First-principles data

crystal & system & theory & remark & intrinsic-atomic-orbital (IAO) charge of Si (ground state) [e] \\
\hline
HfO$_2$/Si(001) interface & Si atom (bonded to 1 O at 1.60 Å, 1 F at 1.67 Å and 2 Si at 2.33 to 2.36 Å; bonded to the added F; 0.5 Å into the Si from the interface) at an O vacancy with added F (charge +1; 0.5 Å into the amorphous HfO2 from the interface) in a stack & HSE06 hybrid DFT & one small model of the interface & 1.07 \\
amorphous SiO2 on rutile SnO2(101) & Si atom (bonded to 4 O at 1.60 to 1.61 Å; 5.2 Å into the amorphous SiO2 from the interface) in a stack & HSE06 hybrid DFT & one small model of the interface & 1.87 \\
nitrided SiO2 on the polar faces of 4H-SiC & Si atom (bonded to 1 H at 1.80 Å and 3 C at 1.81 Å; bonded to the added H; 3.8 Å into the 4H-SiC from the interface at the Si face (0001) of 4H-SiC) at interstitial H (charge +1; 2.0 Å into the 4H-SiC from the interface at the Si face (0001) of 4H-SiC) in a stack & HSE06 hybrid DFT & one small model of the interface & 1.16 \\
SiO$_2$/GaN (polar faces) & Si atom (bonded to 3 O at 1.54 to 1.56 Å; 2.0 Å from the defect's centre; 4.3 Å into the amorphous SiO2 from the interface at the N face (000-1) of GaN) at an O vacancy (charge +2; 4.1 Å into the amorphous SiO2 from the interface at the N face (000-1) of GaN) in a stack & HSE06 hybrid DFT & one small model of the interface & 1.90 \\
SiO$_2$/Si(001) interface & Si atom (bonded to 3 Si at 2.35 to 2.45 Å; 0.0 Å from the defect's centre; 0.5 Å into the Si from the interface) at a Si dangling bond (backed by three Si) (charge -1; 0.5 Å into the Si from the interface) in a stack & HSE06 hybrid DFT & one small model of the interface & -0.30 \\